When Rh2O3(II)-type indium sesquioxide is calculated with GGA-PBE, the formation energy per atom is -1.47 eV/atom. In experiments on In2O3 (Ia-3), the formation enthalpy is -221.3 kcal/mol (298 K).
When Ti3HfCN (space group Amm2) is calculated with GGA-PBE, the formation energy per atom is -0.98 eV/atom.
We ran GGA-PBEsol on ZrSi3O8 (space group C2) and found that its formation energy per atom is -2.95 eV/atom.
When Sn3Ge3Si2 (space group P3m1) is calculated with GGA-PBEsol, the formation energy per atom is 0.09 eV/atom.